Calculations on diffusion of interstitial Zr in zinc-blende BN in #216 (2+ charge state) with r2SCAN meta-GGA yield a barrier to long-range migration in three dimensions of 3.68 eV. Calculations on Ni migration by the interstitial mechanism in SiC in F-43m (3C, charge 0) with HSE06 hybrid DFT yield a barrier to long-range migration in three dimensions of 2.30 eV. Calculations on diffusion of interstitial Cl in anatase TiO2 in #141 (1+ charge state) with r2SCAN meta-GGA yield a migration energy for two-dimensional diffusion in the (0 0 1) plane of 1.09 eV and an upper bound on the 3D migration barrier of 1.13 eV.